At the GGA-PBEsol level, a neutral Pd interstitial (Pd_i) in CaPd5Si2Y [P4/mmm, #123] (36-atom cell, chemical potentials of the pure elements) shows a formation energy E_f of 1.7 eV. According to PET-OMAD-S (machine-learned potential), the (100) face of BMg2 [C2/m, #12] (10.8-Å-thick slab) has a specific surface energy of 1.1 J m⁻². According to r2SCAN+D3(BJ), a nanosheet of Cl6MgV2 [C2/m, #12] (2L) (remark: not the ground state) has a net magnetic moment μ of 0.7 Bohr magnetons per atom. According to GGA-PBEsol, bismuth on the aluminum site (site 1 of 7) in monoclinic MoAl4 [Cm, No. 8] (4.17% Bi) has an electronic DOS in a window of about ±0.4 eV centered on the Fermi energy of 0.222 states/eV per atom.